First-principles data

| Formula | Symmetry | Case | Theory | Remark | Result |
|---|---|---|---|---|---|
| aqueous cleavage of the Si-O bond of Si(CH3)-O at a corner of the cage Si4O6, whose other corners bear H (a cluster model of a low-k organosilicate) by F⁻ | - | with 3 extra explicit water molecules and 1 M etchant, via an associative route | PBE0-D3(BJ)/SMD//B3LYP-D4 | this method missed its lab check | overall free-energy barrier ΔG‡ (25 °C, largest climb from the reactants or any earlier minimum) 49.1 kJ mol⁻¹; log10 of the Eyring rate constant per bond (s⁻¹) at 25 °C and 1 M etchant 4.2 |
| amorphous Al₂O₃ surface bearing 7.2 OH groups per nm² | - | reaction [C6H5S]* + MoO2Cl2 → Cl* + [C6H5S]MoO2Cl at a full inhibitor layer of benzenethiol (bound by PhSH + OH* → C6H5S* + H2O; 2.7 per nm²), less one molecule per cell,, supercell area of 1.11 nm² | optB88-vdW//r2SCAN+rVV10 | not checked against measurements; from a constrained structure, not a true saddle; one patch of a glass that a learned potential made; the slab has a lower form; the true top may be higher | ETS − E(separated reactants) -0.68 eV; activation barrier from the adsorbed state 0.76 eV |
| YRh5 | P6/mmm | r2SCAN structure | HSE06 + Boltzmann transport with a constant mean free path | not checked against measurements | transverse orbital magnetoresistance Δρ/ρ at Bλ = 100 T nm (averaged over three axes) 3.5 %; transverse orbital magnetoresistance Δρ/ρ at Bλ = 1000 T nm (averaged over three axes) 60 %; longitudinal orbital MR ratio [ρ(B) − ρ(0)]/ρ(0) at Bℓ = 100 T nm, three-axis mean 1.5 %; longitudinal orbital MR ratio [ρ(B) − ρ(0)]/ρ(0) at Bℓ = 1000 T nm, three-axis mean 20 % |
| solid C17H45GeN3Si4 (SMILES CC(C)(C)C1=[N+]([Si](C)(C)C)[Ge-]([N]([Si](C)(C)C)[Si](C)(C)C)[N]1[Si](C)(C)C) | - | molecular crystal, space group P21/c, 4 formula units per primitive cell | PBE0-D4//rev-vdW-DF2 | the same calculation in rev-vdW-DF2 missed its lab check on differences between like compounds | ΔE_sub (static, no vibrations) 115.8 kJ mol⁻¹; sublimation enthalpy at 298 K from the static energy with a −2RT correction 110.8 kJ mol⁻¹; D4 London dispersion contribution to the sublimation energy (no vibrations) 136.9 kJ mol⁻¹ |
| bare C54-TiSi₂(001) slab | - | reaction MoCl5 → MoCl4* + Cl* at a full inhibitor layer of butylphosphonic acid (bound by BuPO3H2 → PC4H10O3* + H*; 3.8 per nm²), less one molecule per cell,, 10 Pa gas pressure, 1.57 nm² cell | transition-state theory on optB88-vdW//r2SCAN+rVV10 | not checked against measurements; an unconfirmed saddle; other bonds change too; the slab has a lower form; with estimated vibrations | log10 of the rate constant of the reverse reaction in s⁻¹ at 400 °C 5.9; log10 of the reaction probability per impingement at T = 400 °C 0.0 |
| reaction Ir(EtCp)(cod)* → Ir(cod)* + (EtCp)* on Si-terminated IrSi(011) (axes b < a < c) | - | cod: 1,5-cyclooctadiene | optB88-vdW//rev-vdW-DF2 | the same calculation in rev-vdW-DF2 missed its lab check; the barrier may be far too high, as the path may not begin at the reactant's lowest pose; DFT didn't follow the whole path | transition-state energy relative to the adsorbed reactant 1.07 eV; apparent activation energy relative to the gas-phase reactant -0.43 eV |
| adsorbed SiH₃CH₃ on Co/Si-terminated CoSi(100) | - | - | rev-vdW-DF2 | - | d_max(Si-H) within the adsorbate 1.79 Å |
| SiI₂CH₃ on Mo(110) | - | - | optB88-vdW//rev-vdW-DF2 | the same calculation in rev-vdW-DF2 missed its lab check | formation energy relative to CH₄(g), SiH₄(g), HI(g) and H₂(g) -2.84 eV |
| S at the Σ7 (111) twist grain boundary in fcc Cu | - | substituting for Cu, 2.58 solute atoms per nm² | LAK + Landauer transport | the same calculation in r2SCAN missed its lab check on pure metals' clean boundaries; the solute changed the boundary's structure; may not be converged | ΔRA relative to the clean boundary 0.281 fΩ m²; RA product 0.386 fΩ m²; mean electron reflectivity 30.1 %; area-normalised Landauer conductance, G/A 0.7795 ×10¹⁵ S/m² |
| Pt₂Al₃ | P3̄m1, No. 164 | Pt_{Al} center, Al site, Wyckoff position 2d | LAK + defect scattering theory | not checked against measurements; spin-orbit coupling would change it | direction-averaged residual resistivity per atomic percent in the dilute limit 25.2 μΩ cm per at.% |
| S substituting for Rh at the Σ5 (310)[001] symmetric tilt grain boundary in CsCl-type RhAl | - | one solute atom per 0.84 nm² | RPBE | not checked against measurements | solute binding energy at the most stable site relative to a substitutional site in bulk RhAl, negative if bound -1.87 eV |
| IGZO | P2/m, No. 10 | Pt_{Ga} center, Ga and Zn ordered in rows, charge +2, spin 1/2, about C1 symmetry, nucleus: Pt with 5 O at 1.85 to 2.03 Å, part of the defect and with the most spin | DD-PBE0 on HSE06 geometries | transition-metal guests' couplings missed their lab check; much of the isotropic part may be the PAW potential's error; the orbital term is left out, and may be large | isotropic hyperfine interaction a_iso with platinum-195 -984 MHz |
| anatase TiO2 | I41/amd | Sn on Ti's site, charge 0, atom: O with 2 Ti at 1.96 Å and 1 Sn at 2.06 Å, 2.1 Å from the defect | PBEsol ΔSCF on r2SCAN geometries | such values missed their lab check | O 1s XPS chemical shift relative to the defect-free host -0.01 eV |
| initially bare W(110), then modified (added O: 3.5 per nm²) | - | recoil ejection of O from the surface, kick along the outward normal to the O atom, which has 3 O-W bonds to the surface and is outermost, 0.85 nm² cell at 0 K, one trajectory after a recoil of 7.79 eV | r2SCAN molecular dynamics | - | height of the O atom above its initial position at 5.76 fs 0.54 Å; height of the O atom above its initial position at 12.8 fs 1.06 Å; height of the O atom above its initial position at 22.95 fs 1.58 Å; height of the O atom above its initial position at 34.67 fs 2.02 Å; height of the O atom above its initial position at 52.25 fs 2.53 Å; height of the O atom above its initial position at 73.25 fs 3.03 Å |
| ZrPtAl | P6̄2c, No. 190 | r²SCAN geometry | r2SCAN + Boltzmann transport with a constant mean free path | this method missed its lab check; so anisotropic that a polycrystal's value can lie far from the mean | apparent carrier concentration from the magnitude of the mean Hall coefficient at 295 K 0.930 ×10²² cm⁻³; Hall mobility per nanometre of carrier mean free path (T = 295 K) 2.83 cm²/(V s) |
| Hf₀.₅Zr₀.₅O₂ (Pca2₁) doped with Ti at 6.25% of the cation sublattice | - | (111) epitaxial film, -1% biaxial strain, alloy modeled by one Hf₁₅Zr₁₅Ti₂O₆₄ SQS | r²SCAN | not checked against measurements | cell length a 5.236 Å; cell length b 5.012 Å; unit-cell edge c 5.047 Å |